According to r2SCAN, Ni at the Cu(001)/TiN(001) coincidence interface (1 solute per 0.83 nm², 13:9 surface unit cell match, twist angle 33.7°, TiN strain 1.5% and 1.5%) (remark: this method missed its lab check; an idealized interface, with no sites tried inside the TiN) has a Rice-Wang change in the work of separation per solute atom (negative if embrittling) (solute on the TiN fracture surface) of 1.78 eV and a change in the work of separation per area (solute on the TiN fracture surface) of 0.34 J/m².
At the HSE06 on r2SCAN geometries level, an O atom (bonded to 2 In and 2 Zn at 2.05 to 2.17 Å) in amorphous In-Ga-Zn oxide (In:Ga:Zn = 3:1:1) (defect-free, quenched sample 7) (remark: such values missed their lab check; a learned potential made the glass) shows a quadrupole coupling C_Q of ¹⁷O of 2.35 MHz.
According to HSE06, a near-interface O vacancy with 2 N substituted for 2 O beside it, for amorphous HfO2 on amorphous SiO2 (1.2 Å deep in a-HfO2, measured from interface 1) (remark: one site in one model; this method missed its lab check) has a transition level above valence band of amorphous HfO2 (-1/-2) of 4.28 eV.
According to HSE06, Pt on Sn's site in rutile SnO2 (P42/mnm) (charge +1, spin 1/2, about D2h symmetry, nucleus: O with 1 Pt at 1.94 Å and 2 Sn at 2.16 Å, 1.94 Å from the atom with the most spin, mean of 2 alike) has a principal ¹⁷O hyperfine value (smallest in size) of 13.4 MHz, a principal ¹⁷O hyperfine value (middle in size) of 15.0 MHz, a principal ¹⁷O hyperfine value (largest in size) of -88.5 MHz and a core-polarization part of the isotropic ¹⁷O hyperfine coupling of 29.0 MHz.